{"formula": "wurtzite AlN", "sg": "P6₃mc", "case": "nitrogen vacancy, total magnetic moment 0 μB for q = +1 and 1 μB for q = 0", "xc": "DD-r2SCAN", "(0/+) donor level above the valence band [eV]": 4.74, "donor ionization energy (0/+) [eV]": 1.90}